{"compound": "Co-Al compound CoAl4", "space_group": "Cmmm, no. 65", "method": "DFT-r2SCAN", "Bader volume averaged over Co sites [Å^3]": 29.7, "Bader volume averaged over Al sites [Å^3]": 11.2}
{"compound": "barium bismuth oxide Ba2BiO4", "space_group": "P1, no. 1", "method": "DFT-r2SCAN", "Bader volume averaged over Ba sites [Å^3]": 25.4, "Bader volume averaged over Bi sites [Å^3]": 14.4, "Bader volume averaged over O sites [Å^3]": 16.0}